Crystal, Symmetry, Method, B_0 [GPa]
K₂CuP₄O₁₂, "P2₁/c, No. 14", r2SCAN, 21
Zn2MnGeO6, R3, r2SCAN+U, 193
CaMg8Zn3Te12, P1, r2SCAN+rVV10, 40
CaFe2O4-type NaRh₂O₄, -, r2SCAN, 176
KGdCuO₃, "C2/m, No. 12", r2SCAN+U+rVV10, 93
LaNiIn, "P6̄2m, No. 189", r2SCAN, 77
Y₆IrO₁₂, "R3̄, No. 148", r2SCAN, 155
Ti₃InC₄, "Pm3̄m, No. 221", r2SCAN, 227